We ran GGA-PBEsol on Ge2In2STe4 (space group Cm) (at 2 gigapascals) and found that its volume is 25.9 Å^3/atom.
We ran MACE-MPA-0 (machine-learned potential) on MgInAlO4 (space group Imma) (-0.75% biaxial strain in the (001) plane) and found that its energy difference ΔE with respect to the unstrained lattice is 0.873 meV per atom and its direction-averaged in-plane stress σip (positive for tension) is -1.627 GPa.
We ran GGA-PBE on a sheet of Ga2TeSe (+4.5% uniaxial strain along a shortest lattice vector) and found that its energy difference ΔE with respect to the unstrained lattice is 10.88 meV per atom and its uniaxial stress (tension positive) is 2.239 N/m.
We ran r²SCAN on YAlO3 (space group Imma) and found that its theoretical energy gap is 4.96 eV.
When Ca2HfZrO6 (space group P4/mmm) is calculated with GGA-PBEsol, the electron band mass is 0.50 m0.
When hexagonal close-packed Mo is calculated with PW91, the mean density of states in a window of roughly ±0.2 eV centred on EF is 1.337 states/eV per atom.
We ran Stillinger-Weber (force field) on CdHg3Zn2Se6 (space group P3m1) and found that its bulk modulus K is 57 GPa.
When CdSnO3 (space group R32) (under biaxial strain of +3% in the (11-20) plane) is calculated with r²SCAN (remark: doubtful), the reciprocal of the direction-averaged inverse hole effective mass is 1.473 m0.
We ran GGA-PBEsol on Sr2RuNbO6 (space group I4/m) (uniaxially strained by -1% along [110]) and found that its volume is 12.3 Å^3/atom.
When MgSiO3 (space group Ibam) is calculated with PBE+D4+U, the theoretical smallest valence-to-conduction band gap at the same k-point is 4.746 eV. When MgSiO3 (enstatite, Pbca) is measured, the band gap is 8.8 eV (300 K, normal-incidence specular reflectance).
We ran LAK on K5PS4Cl2 (space group Amm2) (on the lattice of Ag5PS4Cl2) and found that its electron band mass is 1.01 m0.
When NiSi2 (space group Fm-3m) (at 4.5 gigapascals) is calculated with GGA-PBE, the softest optical mode frequency at q = 0 (negative if unstable) is 314.5 cm⁻¹.
When WNb3S8 (space group P-6m2) (under biaxial strain of -1% in the (0001) plane) is calculated with GFN1-xTB (tight binding), the volume is 16.2 Å^3/atom.
When Hg2Cd4Se3Te3 (space group P3m1) is calculated with GGA-PBE, the formation energy per atom is -0.41 eV/atom.
When cubic perovskite SrCrO3 is calculated with GGA-PBEsol, the bulk modulus K is 193 GPa. Measurements on it find a bulk modulus of 178 GPa (perovskite, 298 K, high-pressure x-ray diffraction).
When IrAl5Cu (space group P-6m2) (under biaxial strain of +4.5% in the (0001) plane) is calculated with GGA-PBE, the volume is 16.0 Å^3/atom.